DFT results

| crystal | system | theory | remark | change in vacuum level on surface modification, aligned to the potential in the slab interior [eV] |
|---|---|---|---|---|
| GaN(10-10) terminated by one OH per top Ga and one H per top N, loaded with 6.1 HCl/nm² | 0.99 nm² cell | HSE06//r2SCAN+rVV10 | a rebuilt layer, which a real surface needn't reach | 1.17 |
| initially bare hexagonal La2O3(0001) after adsorption of 0.8 HF per nm² | 1.20 nm² cell | r2SCAN+rVV10 | a rebuilt layer, which a real surface needn't reach | -0.03 |
| Ge(111) whose top Ge atoms each carry one Cl, after 7.2 O per nm² have adsorbed | 1.25 nm² cell | rev-vdW-DF2//r2SCAN+rVV10 | a rebuilt layer, which a real surface needn't reach; r2SCAN+rVV10 missed its lab check on level shifts | 0.14 |
| initially bare tetragonal SrTiO3(001), SrO-ended, after replacing 9.9 O per nm² by S | 1.21 nm² cell | r2SCAN+rVV10 | the slab may be too thin; this coverage is unstable against its neighbours, or a lower structure was missed | 3.29 |
| Br-capped Si(100)-(2×1) dimer surface, one Br per dimer atom, after F substitution of 6.8 Br per square nanometre | 1.18 nm² cell | r2SCAN+rVV10 | this method missed its lab check on level shifts | 0.76 |